First-principles data

| compound | symmetry | case | functional | remark | electron band mass [mₑ] | lab value |
|---|---|---|---|---|---|---|
| pyrochlore AgTaO3 | Fd-3m | -2.4% biaxial strain in the (110) plane | r2SCAN meta-GGA | - | 0.45 | - |
| Ba2 Bi1 Nb1 O6 | Pmm2, #25 | - | revTPSS | doubtful | 1.53 | - |
| Ga2AlAs3 | P3m1 | - | DFT-LDA | doubtful | 0.08 | - |
| Ge3 Hf1 O9 Sn2 | P4mm, #99 | on the lattice of Ge3HfTi2O9 | DFT (PBE) | - | 0.43 | - |
| rhombohedral barium metatitanate | - | +0.8% uniaxial strain along [0001] | GLLB-SC | - | 1.25 | unstrained BaTiO3 (P4mm): electron mass = 6.5 m_e |
| ordered Ge$_{1.5}$Si$_{1.5}$N$_{4}$ | C2, #5 | - | DFT (PBE) | - | 0.40 | - |
| rubidium fluoroborate (RbBF$_{4}$) | Cmcm, #63 | - | r2SCAN meta-GGA | - | 0.63 | - |
| ordered NaCuSe$_{0.5}$Te$_{0.5}$ | P4mm, #99 | - | DFT-LDA | doubtful: the gap is so narrow that the bands may be inverted | 0.06 | - |
| Ge2 Sb1 Sc1 Te5 | P3m1, #156 | - | SCAN | - | 0.29 | - |
| Mg1 O4 Sn1 Zn2 | P$\bar{4}$2m, #111 | +1.6% uniaxial strain along [001] | DFT (PBE) | doubtful | 0.53 | - |
| Ag1 Al1 Li2 N2 | Pmn2$_{1}$, #31 | - | WC | - | 0.31 | - |
| Hf1 Se4 Sn1 | P$\bar{3}$m1, #164 | +0.8% biaxial strain in the (0001) plane | PBE+D3(BJ) | doubtful: the gap is so narrow that the bands may be inverted | 0.37 | - |
| ordered In$_{1.5}$Al$_{0.5}$O$_{3}$ | R3, #146 | - | RPBE | - | 0.20 | - |
| Hf1 O9 Pb3 Ti2 | P4/mmm, #123 | - | DFT (PBEsol) | - | 0.71 | - |
| ordered Hf$_{0.5}$Zr$_{0.5}$SnS$_{4}$ | Pm, #6 | +2% biaxial strain in the (001) plane | PBE+D3(BJ) | - | 0.82 | - |
| As2 Au1 K5 | P6$_{3}$/mmc, #194 | - | DFT (PBEsol) | - | 0.23 | - |
| Ce3ZrO8 | P4/mmm | - | PBE+U | - | 3.20 | - |
| O8 Si3 Ti1 | C2/m, #12 | +1.5% biaxial strain in the (010) plane | DFT (PBE) | - | 2.50 | - |
| ordered Sc$_{0.5}$Al$_{0.5}$N | R$\bar{3}$m, #166 | +2% uniaxial strain along [11-20] | AM05 | doubtful | 0.35 | - |
| Y3BiO4Se2 | Amm2 | +0.5% biaxial strain in the (010) plane | revPBE | - | 0.94 | - |
| TiSiC2 | P3m1 | - | PBE+D2 | doubtful | 0.31 | - |
| Ba4PbSn5O15 | P4/mmm | - | DFT (PBE) | - | 0.16 | - |
| Br3 Cl3 Cs2 Pb1 Sn1 | Pm, #6 | at 1.5 GPa | PBE+D3(BJ) | - | 0.19 | - |
| ordered Hf$_{0.5}$Ti$_{0.5}$SnO$_{4}$ | I$\bar{4}$2m, #121 | - | DFT (PBE) | - | 0.47 | - |